Computed values

Fm-3m Pt(100) on Fd-3m SrPd2(111), fit 4 by r2SCAN+rVV10 -> work of separation (WoS) 2.94 J m⁻², shortest interatomic distance across the interface 2.65 Å, contact potential difference 2.94 eV
cubic yttrium antimonide (100) deposited on hexagonal potassium antimonide (0001) by r2SCAN+rVV10 (remark: this method failed a lab check: work of separation) -> work of separation (WoS) 0.332 J m⁻²